Calculated properties

* trigonal lithium hexafluoromanganate(IV) (Li2MnF6) (P-3m1), +2% biaxial strain in the (0001) plane, other dimensions held: GGA-PBEsol (remark: doubtful) hole effective mass (harmonic mean over directions) 5.668 m₀